Computed values

PBEsol predicts that a neutral vacancy on the Pd sublattice (site 4 of 5) in MgMnPd14 (#123) (pure-element reservoirs, 32-atom supercell) has an E_form of 1.5 eV.
PBEsol gives Zr incorporated on the Cd sublattice in zinc-blende cadmium telluride (1 out of 16) (remark: doubtful: it includes the strain energy of another functional's geometry) an energy of substitution of 1.0 eV.